Computed values

(010) orthorhombic Co-Pd-Ni compound Co4PdNi surface in Amm2, 3.8 Å thick film by DFT (PBEsol) => mean NN distance 2.347 angstrom, separation of the film's two opposite outermost atomic planes 2.808 angstrom, shortest interatomic distance 2.247 angstrom